{"formula": "amorphous Si51Al37P12 oxide", "xc": "DFT (r2SCAN)", "remark": "a learned potential made the glass", "static dielectric constant": 4.86}
{"formula": "glassy ZnO–Ga2O3–SnO2 (47.1 mol% ZnO, 17.6 mol% Ga2O3, 35.3 mol% SnO2)", "xc": "DFT (r2SCAN)", "remark": "a learned potential made the glass", "static dielectric constant": 14.0}
{"formula": "glassy Al2O3–SiO2–La2O3 (45.4 mol% Al2O3, 46.2 mol% SiO2, 8.5 mol% La2O3)", "xc": "DFT (r2SCAN)", "remark": "a learned potential made the glass", "static dielectric constant": 8.84}
{"formula": "glassy In2O3-SnO2 (molar ratio 35.1:64.9)", "xc": "DFT (r2SCAN)", "remark": "a learned potential made the glass", "static dielectric constant": 15.8}
{"formula": "glassy Al2O3–BaO (69.5 mol% Al2O3, 30.5 mol% BaO)", "xc": "DFT (r2SCAN)", "remark": "a learned potential made the glass", "static dielectric constant": 10.5}
{"formula": "glassy Si0.53Al0.47O0.81N0.64", "xc": "DFT (r2SCAN)", "remark": "a learned potential made the glass", "static dielectric constant": 7.44}
{"formula": "amorphous Al56Nb44 oxide", "xc": "DFT (r2SCAN)", "remark": "a learned potential made the glass", "static dielectric constant": 13.1}
{"formula": "glassy Ge11Sb8Se81 (at.%)", "xc": "DFT (r2SCAN)", "remark": "a learned potential made the glass", "static dielectric constant": 9.11}
{"formula": "glassy SiO2–P2O5–TiO2–B2O3 (65.5 mol% SiO2, 17 mol% P2O5, 13.3 mol% TiO2, 4.2 mol% B2O3)", "xc": "DFT (r2SCAN)", "remark": "a learned potential made the glass", "static dielectric constant": 4.53}
{"formula": "amorphous Sn52Zn27Ge21 oxide", "xc": "DFT (r2SCAN)", "remark": "a learned potential made the glass", "static dielectric constant": 12.7}
{"formula": "amorphous Ge30Sn11Se30Te29", "xc": "DFT (r2SCAN)", "remark": "a learned potential made the glass", "static dielectric constant": 27.3}
{"formula": "glassy Ta2O5–La2O3 (56 mol% Ta2O5, 44 mol% La2O3)", "xc": "DFT (r2SCAN)", "remark": "a learned potential made the glass", "static dielectric constant": 20.5}
{"formula": "amorphous Al38Hf30La19Mg13 oxide", "xc": "DFT (r2SCAN)", "remark": "a learned potential made the glass", "static dielectric constant": 15.3}
{"formula": "glassy Al0.54Sr0.46O0.6N0.45", "xc": "DFT (r2SCAN)", "remark": "a learned potential made the glass", "static dielectric constant": 13.6}
{"formula": "glassy SiO2–P2O5–BaO (89 mol% SiO2, 4.7 mol% P2O5, 6.3 mol% BaO)", "xc": "DFT (r2SCAN)", "remark": "a learned potential made the glass", "static dielectric constant": 4.34}
{"formula": "amorphous Zn48In40Ga12 oxide", "xc": "DFT (r2SCAN)", "remark": "a learned potential made the glass", "static dielectric constant": 13.4}
{"formula": "glassy As23Te7Se70 (at.%)", "xc": "DFT (r2SCAN)", "remark": "a learned potential made the glass", "static dielectric constant": 13.3}
{"formula": "amorphous Hf41Zr32Al27 oxide", "xc": "DFT (r2SCAN)", "remark": "a learned potential made the glass", "static dielectric constant": 18.2}
{"formula": "amorphous Sb37S63", "xc": "DFT (r2SCAN)", "remark": "a learned potential made the glass", "static dielectric constant": 18.0}
{"formula": "glassy As5Se10S85 (at.%)", "xc": "DFT (r2SCAN)", "remark": "a learned potential made the glass", "static dielectric constant": 5.01}
{"formula": "glassy Si0.65Y0.18Ca0.17O0.75N0.66", "xc": "DFT (r2SCAN)", "remark": "a learned potential made the glass", "static dielectric constant": 11.1}
{"formula": "glassy In2O3–ZnO–GeO2 (69.5 mol% In2O3, 18.6 mol% ZnO, 11.9 mol% GeO2)", "xc": "DFT (r2SCAN)", "remark": "a learned potential made the glass", "static dielectric constant": 15.7}
{"formula": "glassy ZnO–SiO2 (76 mol% ZnO, 24 mol% SiO2)", "xc": "DFT (r2SCAN)", "remark": "a learned potential made the glass", "static dielectric constant": 10.2}
{"formula": "glassy Y0.39Hf0.31Zr0.3O1.12N0.46", "xc": "DFT (r2SCAN)", "remark": "a learned potential made the glass", "static dielectric constant": 23.0}